First-principles data

GaS 4-layer slab, AbbA/BccB/CaaC/BccB stacking, stacking order: bottom → top, anions: uppercase; r2SCAN+rVV10; lattice constant (fixed at the lone layer's) 3.576 Å
HfSSe/HfS2 heterobilayer (HfSSe on top, ordered S-Hf-Se from the bottom) under interlayer sliding from AbC AcB to AbC BaC stacking, stacking order: bottom → top, anions: uppercase, in-plane lattices: strained to match; LDA (remark: not checked against measurements); lattice constant 3.591 Å; change in the electrostatic potential step (vacuum above minus below) -111.6 mV; switchable 2D polarization (half the magnitude of the change in the vertical dipole per area) 0.494 pC/m; sliding barrier (out of AbC BaC stacking) 11.49 meV per unit cell; sliding barrier per area (out of AbC BaC stacking) 1.029 meV/Å²; sliding barrier (out of AbC AcB stacking) 9.34 meV per unit cell
a 6-layer stack of MoS2 in AbA BcB CaC BcB CaC AbA stacking, sites lettered from the bottom, anions in capitals; LDA (remark: not checked against measurements); lattice constant (fixed at the lone layer's) 3.120 Å; electrostatic potential step (vacuum above minus below) -251.8 mV; out-of-plane 2D polarization (positive upward) -2.229 pC/m
α-In2Se3-type Al2Se3 bilayer with the fourfold sides facing outward, sliding AbBcA BaCcB → AbBcA CbAaC, stacking order: bottom → top, anions: uppercase; LDA (remark: not checked against measurements); lattice constant (fixed at the lone layer's) 3.711 Å; change in the electrostatic potential step (vacuum above minus below) -58.6 mV; switchable 2D polarization (half the magnitude of the change in the vertical dipole per area) 0.259 pC/m; peak interlayer shear stress 278 MPa; 2D elastic constant C11 of one layer 102.8 N/m; 2D elastic constant C12 of one layer 31.6 N/m
few-layer WS2 (N = 6) with AbA BcB AbA CaC BcB CaC stacking, stacking order: bottom → top, anions: uppercase; rev-vdW-DF2 (remark: not checked against measurements); lattice constant (fixed at the lone layer's) 3.170 Å; electrostatic potential step (vacuum above minus below) 61.1 mV; out-of-plane 2D polarization (positive upward) 0.541 pC/m
parallel bilayer of H-WTe2 on ZrS2 sliding from AbC AbA to AbC BcB stacking, stacking order: bottom → top, anions: uppercase, in-plane lattices: strained to match; LDA (remark: not checked against measurements); lattice constant 3.534 Å
bilayer of HfSSe (S-Hf-Se from the bottom) on HfSSe (Se-Hf-S from the bottom) sliding from AcB CaB to AcB AbC stacking, stacking order: bottom → top, anions: uppercase; rev-vdW-DF2 (remark: not checked against measurements); lattice constant (fixed at the lone layer's) 3.675 Å; change in the electrostatic potential step (vacuum above minus below) 48.1 mV; switchable 2D polarization (half the magnitude of the change in the vertical dipole per area) 0.213 pC/m; 2D elastic constant C11 of one layer 77.6 N/m; 2D elastic constant C12 of one layer 14.8 N/m
parallel bilayer of GaSe-type InS on SnSe2 sliding from AbC AbbA to AbC BccB stacking, stacking order: bottom → top, anions: uppercase, in-plane lattices: strained to match; optB86b-vdW (remark: not checked against measurements); lattice constant 3.849 Å; change in the electrostatic potential step (vacuum above minus below) -3.2 mV; switchable 2D polarization (half the magnitude of the change in the vertical dipole per area) 0.014 pC/m